Calculated properties

A Mo-for-W substitution (Mo_{W}) in C4Ti2VW (P-1, No. 2) (substituted fraction x = 1/4) was studied in DFT (r2SCAN), where its DOS near EF (about ±0.4 eV) equals 0.366 states/eV per atom.
A sheet of Pb8S4Te3Se was studied in DFT-PBEsol, where its hole conductivity effective mass (directional harmonic mean) equals 0.268 mₑ and its enthalpy of mixing from the two-dimensional end members Pb2SSe and Pb2STe of the same structure type equals 0.380 meV/atom.
Within HISS, Bi2CaIn3 (C2/c, No. 15) is found to have a calculated band gap Eg of 0.0 eV.
Within DFT (LDA), N2ScZr (110) (P4/mmm, No. 123) (11.3 Å thick film) is found to have a work function of 2.6 eV.
A Mn-for-Cd substitution (Mn_{Cd}) in rock-salt CdSe (substituted fraction x = 1/16) was studied in DFT (r2SCAN), where its DOS near EF (about ±0.4 eV) equals 0.188 states/eV per atom, its spin polarization around the Fermi energy equals 27.80 %, its total magnetization of the cell equals 4.935 Bohr magnetons and its maximum atom-resolved spin moment equals 4.434 Bohr magnetons.
Within hybrid DFT (HSE06), BeZnGe2As4 (I-42m) is found to have a calculated direct band gap of 0.748 eV and a hole conductivity effective mass (directional harmonic mean) of 0.145 mₑ.
Within DFT-PBEsol, a (110)-oriented film of Al2Se3 (thickness ≈ 7 Å, S substituted for the outermost Se) is found to have a mean distance to the closest neighbouring atom of 2.248 Å, a separation of the outermost nuclei along the surface normal of 5.968 Å and a dNN between a substituted site and the rest of the film of 2.173 Å.
Within DFT-PBEsol, neutral antisite Cu on the Fe sublattice (Cu_{Fe}) in CuFe2Ni9 (P4/mmm, No. 123) (48-atom supercell) is found to have an average outward displacement of the defect's nearest neighbors of 0.013 Å and a max. displacement of host atoms of 0.016 Å.
A neutral Ce vacancy in CeRu2P2 (I4/mmm) (25-atom cell, from the pure elements) was studied in DFT (LDA) (remark: doubtful: it includes the strain energy of another functional's geometry), where its E_f equals 3.8 eV.
As2NiRb2 (100) (Cmcm, No. 63) (10.2 Å thick film) was studied in PET-MAD-S 1.6 (machine-learned potential), where its surface energy equals 0.4 J m-2.
Within r2SCAN+D3(BJ), Cd3ZnS3Se (Cm) (remark: doubtful: it includes the strain energy of another functional's geometry) is found to have an enthalpy of formation of -0.8 eV atom⁻¹.
Ga2S2Te (010) (Cc, No. 9) (10.4 Å thick film) was studied in hybrid DFT (HSE06), where its surface energy equals 0.5 J m-2.
Within DFT-PBEsol, a neutral Mg interstitial (Mg_{i}) in Hf2Mg3 (R-3m, No. 166) (35-atom supercell) is found to have a DOS near EF (about ±0.4 eV) of 0.665 states/eV per atom.
Within DFT (r2SCAN), Pd2Au8Ag (C2/m) is found to have a lattice parameter a of 14.66 Å, a lattice parameter b of 4.096 Å, a c-axis lattice parameter of 6.480 Å, a density ρ of 16.82 g cm⁻³, a mean distance to the closest neighbouring atom of 2.852 Å and an angle β between the conventional lattice vectors a and c of 105.8 degrees.
Ca2LaSbO6 (P21/c) was studied in HISS+SOC, where its calculated direct band gap equals 6.735 eV.
A neutral interstitial H atom (H_{i}) in HfSeTe (C2/m, No. 12) (36-atom supercell, elemental reference states) was studied in PET-OMat-S (machine-learned potential) (remark: doubtful: it includes the strain energy of another functional's geometry), where its E_f equals 0.8 eV.
A (010)-oriented film of Rh3ScY2 (roughly 14 Å in thickness, a {110} face of the cubic parent, outermost rhodium substituted with iridium) was studied in optB88-vdW, where its work function equals 3.8 eV.
Within hybrid DFT (HSE06), Al3Sc5 (P4/mmm, No. 123) (remark: doubtful: it includes the strain energy of another functional's geometry) is found to have an enthalpy of formation of -0.4 eV atom⁻¹.
Within PET-MAD-S 1.6 (machine-learned potential), NbTa2W5 (I4/mmm, No. 139) (remark: without LO-TO splitting) is found to have a highest optical phonon frequency at Γ of 217 cm-1.
Within DFT (r2SCAN), a neutral Zn vacancy (V_{Zn}) in O4TiZn2 (Fd-3m, No. 227) (28-atom supercell, elemental reference states) is found to have an E_f of 6.0 eV.
Within DFT-PBEsol, Au4Cu5Zn (010) (C2/m, No. 12) (3.9 Å thick film) is found to have a surface energy of 1.4 J m-2.
The (10-10) surface of NiAgCu4 (P-3m1) (9.0 Å film) was studied in EAM (force field), where its surface energy equals 1.4 J m-2.
A neutral In vacancy (V_{In}) in BiInNi2O6 (R3, No. 146) (40-atom supercell, elemental reference states) was studied in DFT-PBEsol (remark: doubtful: the cells may be in different spin or electronic states, so their differences needn't come from the stated change), where its E_f equals 4.4 eV.
AlBa8Ga3Ir4 (R3m, No. 160) was studied in PET-OMAD-S (machine-learned potential), where its atomic volume equals 37 Å^3/atom.